At the r²SCAN+rVV10 level, the band of the Si-N stretch of NH2 bonded to Si (mixed with the motion of the slab's own bonds; one mode per cell) at the reacting site after the step NH3(g) → NH2* + H* (at two bonded surface atoms (bare Si and bare Si)) on (110)-oriented silicon with hydrogen surface termination outside the reaction site (1.3 nm² per periodic cell) (remark: not checked against measurements; this method's intensities are noisy on Si and Ge, and weak ones by twofold or more; the product may have lower forms) shows an IR intensity per cell with the field normal to the surface of 8.6 km/mol. According to DFT (r2SCAN), an H atom (neighbours In at 1.81 Å (which has 5 O), In at 1.99 Å (5 O); nearest O at 2.65 and 2.88 Å) at an O vacancy holding one H (charge +1; as H on metal; the missing O was bonded to 3 In; nearest metals In at 2.0 Å, In at 2.2 Å, In at 2.5 Å, Ga at 3.4 Å and In at 3.4 Å) in amorphous In-Ga oxide (In:Ga = 1:1) (remark: such values missed their lab check, which had only other elements; a learned potential made the glass) has a nuclear quadrupole coupling constant C_Q of ²H of 0.068 MHz and a quadrupole asymmetry parameter η of 0.15. At the r²SCAN-D4/SMD//B3LYP-D4 level, the aqueous cleavage of the Si-N bond of Si(OSi(OH)3)(OH)2-NHSiH3 (a cluster model of nitride with silica on it) by F⁻ (microsolvated by 3 extra waters, 1 mol/L etchant, associative route) (remark: this method missed its lab check) shows a Gibbs energy ΔG of the post-reactive complex relative to the reactants at infinite separation (25 °C) of -29.2 kJ mol⁻¹. At the RPBE//rev-vdW-DF2 level, N adatom on the Rh(111) surface with an initial N areal density of 6.0 nm⁻² (slab cell with a surface area of 1.01 nm²) (remark: the same calculation in rev-vdW-DF2 missed its lab check on clean surfaces; the layer rearranges into a lower form than its reference) shows a reaction energy of formation from gaseous NH₃ and gaseous H₂ of 1.55 eV and an E_ads − E_ads(clean surface), positive if weaker of 0.78 eV.